Calculations on Cd2STe (space group Pmn21) with r2SCAN yield a theoretical density of 5.332 g/cm³, a mean nearest-neighbor separation of 2.620 Å, a cell parameter a of 4.399 Å, a lattice parameter b of 8.835 Å, a c of 6.162 Å and an avg. distance from Te to its 4 NNs of 2.818 Å.
Calculations on MoTa3 (space group Fm-3m) with PBEsol yield a theoretical density of 15.63 g/cm³, a mean nearest-neighbor separation of 2.804 Å, a cell parameter a of 6.475 Å, an avg. distance from Mo to its 8 NNs of 2.804 Å and an avg. distance from Ta to its 8 NNs of 2.804 Å.